Calculations on ordered Hf0.5Zr0.5VGe (space group I4mm, no. 107) (on the lattice of HfZrNb2Ge2) with DFT-r2SCAN yield a density of states within about 0.2 eV of the Fermi level of 0.545 states/eV per atom.